Calculated properties

Crystal	Symmetry	System	Method	Remark	Result
MgCu2F12	P-4m2, no. 115	at 2 GPa	r²SCAN+D3(BJ)	-	hole effective mass m_h* harmonically averaged over directions 1.744 m0
V2Pt3	Immm, no. 71	-3% biaxial strain in the (100) plane	MACE-MPA-0 (machine-learned potential)	-	volume per atom 14.1 A^3/atom
Cr4AgHgSe8	F-43m, no. 216	spins parallel	HSE06 hybrid DFT	-	computed VBM–CBM gap 0.00 eV
InAl5N6	P3m1, no. 156	-	r2SCAN meta-GGA	-	unit-cell edge length a 3.169 Å; lattice parameter c 15.45 Å; ρ 4.124 g cm⁻³; mean nearest-neighbour distance 1.902 Å; smallest first-neighbour distance of indium 2.059 Å; first-shell In bond distance (max.) 2.197 Å
LaTa2Si2	I4/mmm	-	HSE06 hybrid DFT	doubtful: it includes the strain energy of another functional's geometry	heat of formation -0.69 eV/atom
CsClF6	R-3m	-	DFT (PBEsol)	-	C33 14.96 GPa; C44 2.93 GPa; median ħω of optical transitions 6.886 eV; ν_H 0.359; longitudinal wave speed c_L in a polycrystal 2.138 km/s; transverse wave speed c_T in a polycrystalline solid 1.003 km/s
C10H20MgO12	P-1, no. 2	at 1 GPa	DD-r²SCANH	-	computed VBM–CBM gap 6.11 eV
BeAg2TiTe4	Ama2, no. 40	-	DFT (PBEsol)	-	volume per atom 27.7 A^3/atom